First-principles data

DFT-r2SCAN predicts that Ta_Ti in a sheet of PtTiSe4 (1/6 substitution) has an E_vac − E_F of 4.75 eV.

r2SCAN+rVV10 predicts that the (010) surface of NiSn2 (Pnma) (4.0 Å film) has an E_vac − E_F of 4.59 eV.

DFT-r2SCAN gives a (001)-oriented CuRu6Ta5 surface (Immm) (6.6 Å thick) an E_vac − E_F of 4.88 eV.

DFT-PBEsol predicts that the (100) surface of Ti5WGe2Si2 (Cmmm) (3.5 Å film) has an E_vac − E_F of 3.99 eV.

r2SCAN+SOC gives a (001)-oriented CuY2Te surface (Cmcm) (8.7 Å thick) an E_vac − E_F of 3.17 eV.

DFT-r2SCAN gives the (11-20) surface of Ba2NiCu (R3m) (4.3 Å film) an E_vac − E_F of 2.45 eV.

DFT-PBEsol predicts that a (11-20)-oriented slab of AuLaAs (thickness: approx. 9 Å, indexing: ordered cell) has an E_vac − E_F of 4.14 eV.

optB88-vdW gives an ultrathin sheet of VWS4 (Pmma) (2-layer slab) an E_vac − E_F of 6.15 eV.

DFT-r2SCAN gives a (0001)-oriented Hg3Eu surface (P6_3/mmc) (10.1 Å thick) (remark: not the ground state) an E_vac − E_F of 3.65 eV.

DFT (LDA) gives a (010) film of Mg2NiGa3 (about 8 Å thick (on the ordered crystal's own axes), with In for the outermost Mg) (remark: doubtful) an E_vac − E_F of 4.23 eV.

r2SCAN+SOC predicts that the (11-20) surface of BaIr (P63/mmc) (7.9 Å film) has an E_vac − E_F of 2.63 eV.

DFT-HSE06 predicts that a (10-10)-oriented BiCs2F6 surface (P-3m1) (16.8 Å thick) has an E_vac − E_F of 5.31 eV.

DFT-PBEsol gives a (110)-oriented AlCu2Ag surface (P4mm) (6.5 Å thick) (remark: doubtful: the k-mesh, or the interpolation on it, may be too coarse) an E_vac − E_F of 4.71 eV.

r2SCAN+SOC gives a (110)-oriented Mo2NbTa3 surface (P4/mmm) (9.1 Å thick) an E_vac − E_F of 4.66 eV.

DFT-r2SCAN gives a (10-10) film of Y3PTe2 (about 11 Å thick (on the ordered crystal's own axes), with Se for the outermost Te) an E_vac − E_F of 3.34 eV.

DFT-HSE06 predicts that a (11-20)-oriented slab of InZnMg (ca. 9 Å thick, outermost indium exchanged for tin) has an E_vac − E_F of 4.23 eV.

HISS gives a (100)-oriented AlGaPd surface (I4mm) (5.0 Å thick) an E_vac − E_F of 4.69 eV.

DFT-HSE06 gives a (001)-oriented Rh4MgSe8 surface (F-43m) (5.2 Å thick) an E_vac − E_F of 5.26 eV.

DFT-HSE06 predicts that a (100)-oriented Nb2Hf2CN2 surface (Imm2) (11.0 Å thick) has an E_vac − E_F of 2.95 eV.

DFT-PBEsol gives a (11-20)-oriented CuSr2Si surface (R3m) (8.3 Å thick) an E_vac − E_F of 2.86 eV.

DFT-PBEsol predicts that the (110) surface of TiNb (P4/nmm) (6.9 Å film) has an E_vac − E_F of 4.63 eV.

DFT (LDA) predicts that the (110) surface of Zr2TiNi (P4mm) (8.7 Å film) has an E_vac − E_F of 3.88 eV.

HSEsol gives Ti_V (13-fold site) in a sheet of V3S2 (doped with 6.67% titanium) (remark: doubtful) an E_vac − E_F of 4.27 eV.

mBEEF gives a (001)-oriented PdYGe2 surface (Cmcm) (8.5 Å thick) an E_vac − E_F of 4.10 eV.

DFT-r2SCAN gives a (10-10)-oriented AlPtTh surface (P-62m) (12.5 Å thick) an E_vac − E_F of 2.95 eV.

HISS gives an ultrathin sheet of MnAsSe4 (remark: doubtful: this k-mesh is coarse for a metal) an E_vac − E_F of 5.62 eV.

GAM predicts that a (110)-oriented slab of MoNb8 (ca. 14 Å thick, outermost niobium exchanged for tantalum) has an E_vac − E_F of 4.67 eV.

DFT-PBEsol gives a (100)-oriented AuPdTi surface (I4mm) (8.3 Å thick) an E_vac − E_F of 4.34 eV.

DFT (LDA) predicts that neutral v_Cl in a sheet of LuHCl (24-atom simulation cell) (remark: doubtful) has an E_vac − E_F of 4.03 eV.

DFT (LDA) predicts that a (10-10)-oriented Sn2Ga3FeSc3 surface (P-62m) (12.0 Å thick) has an E_vac − E_F of 3.62 eV.

DFT-PBEsol predicts that a (11-20)-oriented InTi2N surface (R-3m) (6.1 Å thick) has an E_vac − E_F of 3.60 eV.

DFT-r2SCAN gives a (001)-oriented Pd12W surface (Im-3) (7.3 Å thick) an E_vac − E_F of 4.91 eV.